When an O atom (bonded to 2 In and 2 Zn at 2.05 to 2.16 Å) in amorphous InGaZnO4 (cooled at 270 K/ps) (defect-free, quenched sample 4) is calculated with HSE06 on r2SCAN geometries (remark: such values missed their lab check; a learned potential made the glass), the C_Q(¹⁷O) is 3.41 MHz.
When an O atom (bonded to 4 In; 3.34 Å from the defect) at an O vacancy (charge 0; the missing O was bonded to 3 In; nearest metals In at 1.9 Å, In at 2.0 Å, In at 2.3 Å, In at 3.5 Å and In at 3.8 Å) in amorphous In-Ga-Zn oxide (In:Ga:Zn = 10:1:1) is calculated with HSE06 on r2SCAN geometries (remark: such values missed their lab check; a learned potential made the glass; it may ionize in a larger cell), the C_Q(¹⁷O) is 2.71 MHz.